Computed values

With r²SCAN, we obtain for scandium diffusion via vacancies in ZrSi<sub>2</sub> (Cmcm, no. 63) (on Zr's site, paired with a vacancy of Zr, axes c < a < b) (remark: not checked against measurements; activation energies built on it missed their lab check) an activation energy for migration in the [100] direction of 5.01 eV, an upper limit of the migration energy within the (010) plane of 5.10 eV, an upper bound on the migration barrier for three-dimensional diffusion of 5.39 eV and a peak energy of the highest impurity–vacancy exchange step, measured from the most strongly bound impurity–vacancy pair of 4.89 eV.
Calculations on diffusion of the Ti vacancy along the Σ11 (113)[1-10] symmetric tilt grain boundary in rock-salt TiN with GGA-PBEsol (remark: not checked against measurements; not relaxed in its magnetic state) yield an energy barrier to migration along [1-10] of 1.23 eV, a minimum migration barrier over directions, relative to the bulk value of -2.79 eV and a migration barrier in the easiest direction minus the bulk's, plus the segregation energy of -3.17 eV.
Calculations on interstitial silver diffusion in BN (F-43m, no. 216) (path: the lowest for long-range travel, charge 0) with HSE (remark: not checked against measurements) yield a diffusion barrier of 2.87 eV, a migration volume (positive if pressure raises the barrier) of 0.0 Å^3, a lowest slope of migration energy vs. tensile biaxial strain in the (001) plane among hop orientations of -30 meV/%, a dE_m/dε for in-plane biaxial strain, (001) plane (ε > 0 in tension, max. over orientations) of 33 meV/%, a min. dE_m/dε over orientations (uniaxial stress ∥ [110], tensile ε > 0) of -310 meV/% and a maximum strain derivative of the migration barrier over orientations, uniaxial stress along [110] (tensile strain positive) of 280 meV/%.
With GGA-PBEsol, we obtain for interstitial antimony diffusion in zinc-blende GaP (F-43m, no. 216) (path: the lowest for long-range travel, charge -1) (remark: not checked against measurements) a diffusion barrier of 1.50 eV.
With r²SCAN, we obtain for diffusion of the interstitial O along the metastable form of the coincidence interface of Al3Sc(111) with N-terminated wurtzite AlN(000-1) (matched at 4:13 surface cells, rotated by 13.9°, AlN strained by 3.2% and 3.2%) (remark: this method missed its lab check; an idealized interface; the clean interface may be only metastable) an energy barrier to migration along [10-1] of 1.34 eV, an energy barrier to migration along [-12-1] of 1.34 eV, a minimum migration barrier over directions, relative to the bulk value of 0.75 eV and a migration barrier in the easiest direction minus the bulk's, plus the segregation energy of -1.40 eV.
Calculations on interstitial lithium diffusion in RhSi (Pnma, no. 62) (axes b < a < c) with PBEsol on r2SCAN geometries (remark: not checked against measurements) yield an activation energy for migration in the [010] direction of 1.32 eV, a migration energy in the (100) plane of 1.48 eV, a migration barrier in all three dimensions of 2.21 eV and a dissolution energy of Li at the rate-limiting saddle point (reference: bulk lithium) of 2.34 eV.
Calculations on interstitial manganese diffusion in Nb<sub>2</sub>N (P-31m, no. 162) with RPBE on r2SCAN geometries (remark: not checked against measurements) yield a migration energy in the (001) plane of 0.79 eV, an upper bound on the migration barrier for three-dimensional diffusion of 1.22 eV, a dissolution energy of Mn at the rate-limiting saddle point (reference: bulk manganese) of 5.24 eV, a ΔE (true interstitial − most stable form, on a host atom's site) of 0.11 eV and an E<sub>m</sub> for the direct interstitial mechanism, solute never residing on a host site of 0.68 eV.
With optB86b-vdW on r2SCAN geometries, we obtain for palladium diffusion via vacancies in W<sub>2</sub>C (P-31m, no. 162) (on W's site, paired with a vacancy of W) (remark: not checked against measurements; activation energies built on it missed their lab check) an activation energy for migration in the [001] direction of 2.94 eV, an upper bound on the migration barrier for three-dimensional diffusion of 3.24 eV and a peak energy of the highest impurity–vacancy exchange step, measured from the most strongly bound impurity–vacancy pair of 1.37 eV.
With optB86b-vdW on r2SCAN geometries, we obtain for Ir migration by the vacancy mechanism in HfC (Fm-3m) (on Hf's site, paired with a vacancy of Hf) (remark: not checked against measurements; activation energies built on it missed their lab check) a migration barrier in all three dimensions of 5.50 eV and a peak energy of the highest impurity–vacancy exchange step, measured from the most strongly bound impurity–vacancy pair of 4.63 eV.
Calculations on interstitial osmium diffusion in MoN (Pnma, no. 62) (axes b < c < a) with RPBE on r2SCAN geometries (remark: not checked against measurements; the perfect host can distort, which makes this less sure) yield an activation energy for migration in the [010] direction of 2.84 eV, a migration energy in the (100) plane of 3.04 eV, a migration barrier in all three dimensions of 3.21 eV and a dissolution energy of Os at the rate-limiting saddle point (reference: bulk osmium) of 10.42 eV.
With r²SCAN, we obtain for interstitial iron diffusion in NiSi<sub>2</sub> (Fm-3m, no. 225) (remark: not checked against measurements) a migration barrier in all three dimensions of 3.56 eV, a dissolution energy of Fe at the rate-limiting saddle point (reference: bulk iron) of 4.07 eV, a ΔE (true interstitial − most stable form, on a host atom's site) of 0.20 eV and an E<sub>m</sub> for the direct interstitial mechanism, solute never residing on a host site of 4.17 eV.
With RPBE, we obtain for diffusion of the pair of substitutional W and a vacancy on Ni sites along the Σ5 (310)[001] symmetric tilt grain boundary in CsCl-type NiAl (remark: not checked against measurements; a lower path may exist) an energy barrier to migration along [001] of 2.16 eV.
Calculations on diffusion of the O interstitial or interstitialcy along the Σ7 (21-30) twin boundary in WC-type TaN with r²SCAN (remark: not checked against measurements) yield an energy barrier to migration along [0001] of 1.60 eV, an energy barrier to migration along [4-510] of 4.52 eV, a minimum migration barrier over directions, relative to the bulk value of -2.65 eV and a migration barrier in the easiest direction minus the bulk's, plus the segregation energy of -6.65 eV.
With PBEsol on r2SCAN geometries, we obtain for Cr migration by the vacancy mechanism in Ta2C (P-3m1) (on Ta's site, paired with a vacancy of Ta) (remark: not checked against measurements; activation energies built on it missed their lab check) a migration energy in the (001) plane of 3.15 eV, an upper bound on the migration barrier for three-dimensional diffusion of 4.64 eV and a peak energy of the highest impurity–vacancy exchange step, measured from the most strongly bound impurity–vacancy pair of 3.15 eV.
Calculations on interstitial helium diffusion in θ-Al<sub>2</sub>O<sub>3</sub> (path: the lowest for long-range travel along one line, charge 0) with HSE (remark: not checked against measurements) yield a diffusion barrier of 0.81 eV, a migration volume (positive if pressure raises the barrier) of 2.3 Å^3, a ∂E<sub>m</sub>/∂ε<sub>biax</sub> in the (001) plane, tensile strain positive of -65 meV/% and a dE_m/dε (uniaxial stress ∥ [100], tensile ε > 0) of -21 meV/%.